With r²SCAN, we obtain for the RbF·H$_2$O (011) surface (Pnma) (top layer H, then O, H and Rb) an outer atoms move out from slab middle (H) of -0.02 Å.
With r²SCAN, we obtain for the Cu$_2$BaSb$_2$ (101) surface (I4/mmm) (top layer a half-occupied layer of Ba, then Cu, Sb and Cu) an outer atoms move out from slab middle (Ba) of -0.16 Å.
Calculations on the BePd$_2$ (001) surface (I4/mmm) (top layer Pd, then Be) with r²SCAN yield an outer atoms move out from slab middle (Pd) of -0.03 Å.
Calculations on the W$_3$Sr$_5$O$_{14}$ (001) surface (Cc) (top layer Sr, then Sr and O) with r²SCAN yield an outer atoms move out from slab middle (Sr) of -0.53 Å.